compound  space group  theory  remark  energy of mixing ΔE_mix (reference states: OsP4 and RuP4, both in space group P-1) [meV atom⁻¹]
RuOs2P12  P-1  HSE06  doubtful: it includes the strain energy of another functional's geometry  1.325